Q: What does HSE06 hybrid DFT give for a complex of Zn substituting for Ga and As substituting for N (Zn(Ga)–As(N)) in wurtzite GaN (P63mc) (charge 0, spin 1/2, about Cs symmetry, nucleus: As with 3 Ga at 2.28 to 2.29 Å and 1 Zn at 2.37 Å, part of the defect and with the most spin) (remark: the isotropic part lacks core polarization; in a test radical the isotropic part was over 25% off the all-electron value)?
A: The isotropic part of the ⁷⁵As hyperfine interaction is 89.0 MHz and the axial hyperfine interaction parameter b for ⁷⁵As (where A∥ = a + 2b) is 195 MHz.

Q: What does PBEsol on HSE06 geometries give for a complex of Si substituting for Ge and As substituting for Ge (Si(Ge)–As(Ge)) in rutile GeO2 (P42/mnm) (charge 0, spin 1/2, about C2v symmetry, nucleus: As with 6 O at 1.94 to 1.95 Å, part of the defect and with the most spin) (remark: this charge is never the stable one; the isotropic part lacks core polarization; in a test radical the isotropic part was over 25% off the all-electron value)?
A: The isotropic part of the ⁷⁵As hyperfine interaction is 6327 MHz and the axial hyperfine interaction parameter b for ⁷⁵As (where A∥ = a + 2b) is -1.89 MHz.

Task: estimate the HSE06 hybrid DFT result for a complex of a Ga-on-As antisite and B substituting for Ga (Ga(As)–B(Ga)) in zinc-blende GaAs (F-43m) (charge -1, spin 1/2, about Cs symmetry, nucleus: As with 4 Ga at 2.45 to 2.51 Å, 3.95 Å from the atom with the most spin, mean of 2 alike) (remark: the isotropic part lacks core polarization; in a test radical the isotropic part was over 25% off the all-electron value).
Answer: isotropic part of the ⁷⁵As hyperfine interaction 103 MHz and axial hyperfine interaction parameter b for ⁷⁵As (where A∥ = a + 2b) 27.2 MHz

Task: estimate the HSE06 hybrid DFT result for a complex of F substituting for C and As substituting for Si (F(C)–As(Si)) in 4H-SiC (4H polytype, charge +1, spin 1/2, on the hexagonal site of Si and the quasi-cubic site of C, about C1 symmetry, nucleus: As with 3 C at 1.96 to 2.00 Å, part of the defect, 3.16 Å from the atom with the most spin) (remark: the isotropic part lacks core polarization; in a test radical the isotropic part was over 25% off the all-electron value).
Answer: isotropic part of the ⁷⁵As hyperfine interaction 794 MHz and axial hyperfine interaction parameter b for ⁷⁵As (where A∥ = a + 2b) 22.8 MHz